Calculated properties

Formula, Symmetry, Functional, Mean interatomic distance between platinum and its 4 nearest neighbouring atoms [angstrom]
Pt2RuSi6Zr6, "Immm, #71", DFT (r2SCAN), 2.420